Compound & Symmetry & Method & Remark & Mixing enthalpy with respect to Cmmm ZrTiS4 and Cmmm ZrTiSe4 [meV atom⁻¹] \\
\hline
ordered Zr0.5Ti0.5Se1.5S0.5 & Amm2 & PBE & doubtful: it includes the strain energy of another functional's geometry & 3.273 \\